Computed values

Task: estimate the r2SCAN meta-GGA result for RbHfZr2TaN5 (P3m1).
Answer: ρ 8.85 g/cm³, cohesive energy 6.53 eV atom⁻¹ and N(E_F) 0.179 per eV per atom

Task: estimate the r2SCAN meta-GGA result for Pd2Pt2Cu (#166).
Answer: ρ 15.30 g/cm³, cohesive energy 4.74 eV atom⁻¹ and N(E_F) 1.129 per eV per atom

Task: estimate the r2SCAN+rVV10 result for Be3Hg2Si5As10 (#82).
Answer: ρ 5.29 g/cm³, energy above the lowest-energy combination of other phases 49 meV/atom and cohesive energy 3.55 eV atom⁻¹

Q: What does r2SCAN meta-GGA give for TiV2ZnC2 (#166)?
A: The ρ is 5.82 g/cm³, the energy above the lowest-energy combination of other phases is 23 meV/atom, the cohesive energy is 5.72 eV atom⁻¹ and the N(E_F) is 0.51 per eV per atom.

Q: What does DFT (PBEsol) give for CeThO4 (#166)?
A: The ρ is 8.79 g/cm³ and the energy above the lowest-energy combination of other phases is 8 meV/atom.

Q: What does r2SCAN meta-GGA give for CuInTiS4 (Imma)?
A: The ρ is 4.33 g/cm³, the energy above the lowest-energy combination of other phases is 25 meV/atom and the cohesive energy is 4.24 eV atom⁻¹.

Task: estimate the r2SCAN+U result for SnGe2O6 (#136).
Answer: ρ 6.51 g/cm³

Q: What does r2SCAN meta-GGA give for Y5Cu4Sb3 (#164)?
A: The ρ is 6.13 g/cm³, the energy above the lowest-energy combination of other phases is 55 meV/atom, the cohesive energy is 4.42 eV atom⁻¹ and the N(E_F) is 0.54 per eV per atom.

Task: estimate the r2SCAN meta-GGA result for AgCu6O8 (#31).
Answer: ρ 5.80 g/cm³ and energy above the lowest-energy combination of other phases 46 meV/atom

Q: What does r2SCAN meta-GGA give for Mg6Cd2Ti4O7 (#164)?
A: The ρ is 5.01 g/cm³, the energy above the lowest-energy combination of other phases is 33 meV/atom, the cohesive energy is 4.86 eV atom⁻¹ and the N(E_F) is 0.10 per eV per atom.

Task: estimate the r2SCAN+U result for Ni9O14 (#2).
Answer: ρ 5.89 g/cm³ and energy above the lowest-energy combination of other phases 78 meV/atom

Q: What does r2SCAN+U give for Y7GeW8O32 (#1)?
A: The ρ is 7.43 g/cm³ and the energy above the lowest-energy combination of other phases is 99 meV/atom.

Task: estimate the r2SCAN meta-GGA result for Mo8Tc16AlSi7H (Cm) (no spin).
Answer: ρ 9.44 g/cm³, cohesive energy 5.85 eV atom⁻¹ and N(E_F) 0.397 per eV per atom

Q: What does r2SCAN+U give for HfV5O14 (#29)?
A: The ρ is 3.36 g/cm³ and the energy above the lowest-energy combination of other phases is 7 meV/atom.

Q: What does r2SCAN meta-GGA give for AgZn2GaTe4 (#121)?
A: The ρ is 5.74 g/cm³, the energy above the lowest-energy combination of other phases is 5 meV/atom and the cohesive energy is 2.67 eV atom⁻¹.

Task: estimate the r2SCAN+rVV10 result for Gd4Si3 (#220).
Answer: ρ 6.87 g/cm³, cohesive energy 5.27 eV atom⁻¹ and N(E_F) 0.071 per eV per atom

Task: estimate the optB86b-vdW result for Sn4SF6 (#146).
Answer: ρ 4.89 g/cm³ and energy above the lowest-energy combination of other phases 51 meV/atom

Q: What does r2SCAN meta-GGA give for Ba2LaYPd4 (#6)?
A: The ρ is 7.08 g/cm³, the energy above the lowest-energy combination of other phases is 28 meV/atom, the cohesive energy is 4.28 eV atom⁻¹ and the N(E_F) is 0.71 per eV per atom.

Task: estimate the r2SCAN meta-GGA result for Ba4Mo14N21 (#174).
Answer: ρ 7.54 g/cm³, energy above the lowest-energy combination of other phases -33 meV/atom, cohesive energy 5.57 eV atom⁻¹ and N(E_F) 0.28 per eV per atom

Q: What does r2SCAN meta-GGA give for NaLi5Mg2V8B18F2 (#156)?
A: The ρ is 3.49 g/cm³, the cohesive energy is 5.40 eV atom⁻¹ and the N(E_F) is 0.309 per eV per atom.

Q: What does r2SCAN meta-GGA give for GdY2Sc2ZrO8(O2)2 (#8)?
A: The ρ is 5.46 g/cm³, the energy above the lowest-energy combination of other phases is 134 meV/atom and the cohesive energy is 6.50 eV atom⁻¹.

Task: estimate the r2SCAN+U result for ThV2O7 (#11).
Answer: ρ 4.32 g/cm³
Measurements on ThV2O7 (β, Pnnm) find a density of 5.15 g/cm³.

Q: What does r2SCAN+rVV10 give for Hg2SnSiAs4 (#82)?
A: The ρ is 6.80 g/cm³, the energy above the lowest-energy combination of other phases is 31 meV/atom, the cohesive energy is 2.79 eV atom⁻¹ and the N(E_F) is 0.00 per eV per atom.

Task: estimate the r2SCAN meta-GGA result for Sc2Ge2O7 (#122).
Answer: ρ 5.18 g/cm³ and cohesive energy 5.99 eV atom⁻¹